First-principles data

cobalt silicide Co$_{5}$Si in P4/mmm, (1 0 1) face, 9.9 Å thick | rVV10 | density of states within about 0.2 eV of the Fermi energy: 0.959 states/eV per atom | spin polarization near the Fermi level: -53.63 % | maximum atom-resolved spin moment: 1.832 μ_B
ZrNi8Zn3 in P3m1, neutral Zn vacancy (next to 12 Ni and 4 Zn), 36-atom cell | GGA-PBEsol | density of states within about 0.4 eV of the Fermi energy: 1.075 states/eV per atom
Ag$_{2}$Cd$_{3}$HgAl$_{2}$S$_{8}$ in Pm | PBE0 | calculated energy gap: 2.56 eV
ZnSiO$_{3}$ in Pnc2 | GGA-PBEsol (remark: without LO-TO splitting) | ω$_{max}$(Γ): 805 cm⁻¹
HfGeO$_{4}$(0 0 1) surface in P2$_{1}$2$_{1}$2, 11.0 Å thick | MS0 | calculated minimum direct energy gap: 2.407 eV
vanadium nickel silicide VNi$_{2}$Si$_{3}$ in P$\bar{4}$m2, neutral v$_\text{Si}$ defect (site 3 of 3), relative to the pure elements, supercell of 24 atoms | PET-OMat-S (machine-learned potential) | defect formation enthalpy ΔH$_{f}$: 2.28 eV
Mg3PdGa2Al3 in P31m, neutral Ga vacancy, 27-atom cell, from the pure elements | MACE-MPA-0 (machine-learned potential) | defect formation enthalpy ΔH$_{f}$: 0.99 eV
rubidium sodium mercury fluoride Rb$_{2}$NaHgF$_{6}$ in Fm$\bar{3}$m, In$_\text{Hg}$ defect, 1 out of 4 | r2SCAN+SOC (remark: doubtful: it includes the strain energy of another functional's geometry) | energy of substitution: -6.70 eV
CaAu$_{2}$Al intermetallic in R$\bar{3}$m, (11$\bar{2}$0) face, 8.9 Å thick | MACE-MPA-0 (machine-learned potential) | surface energy: 0.78 J/m2
Rb$_{2}$MgClBr$_{3}$(1 0 0) surface in Immm, 12.5 Å thick | GGA-PBEsol | calculated minimum direct energy gap: 3.882 eV
barium chromium sulfide Ba$_{3}$Cr$_{2}$S$_{6}$ in R$\bar{3}$c, N$_\text{S}$ defect, 1 out of 24 | HLE16 (remark: not the ground state; doubtful) | net spin magnetic moment per cell: 23 μ_B | maximum atom-resolved spin moment: 4.016 μ_B
tetragonal BaWO$_{4}$ | HSE | calculated maximum gap around the Fermi energy: 6.233 eV | calculated energy separation between the highest filled and lowest empty states: 6.233 eV
V$_{2}$Sn$_{2}$SSe$_{7}$ in Cm, P$_\text{Se}$ defect (site 5 of 7), with 14.3% phosphorus | rVV10 | density of states within about 0.4 eV of the Fermi energy: 0.654 states/eV per atom | spin polarization near the Fermi level: 13.40 % | net spin magnetic moment per cell: 0.775 μ_B | maximum atom-resolved spin moment: 0.969 μ_B
hafnium zirconium nickel silicide Hf$_{2}$ZrNi$_{4}$Si$_{4}$ in Immm | r²SCAN | average volume per atom: 13.9 A^3/atom
Fe$_{3}$RuGa$_{2}$ intermetallic in P1 | PET-OMat-S (machine-learned potential) | G$_{VRH}$: 47.62 GPa | Young's modulus (Voigt–Reuss–Hill average): 127.2 GPa | largest normal-mode wavenumber at the simulation cell's Brillouin-zone center: 273.8 cm⁻¹ | Fe$_{2}$Ga–Ru$_{2}$Ga mixing energy (Cmcm endmembers as reference): 25.64 meV/atom | Poisson's ratio ν$_{H}$ in the Hill approximation: 0.336 | longitudinal sound speed in the polycrystalline material: 4.710 km s⁻¹
scandium bromide ScBr$_{3}$ in R$\bar{3}$, freestanding sheet, 4 layers thick | r2SCAN+D3(BJ) | cleavage energy E$_{cl}$: 0.20 J/m2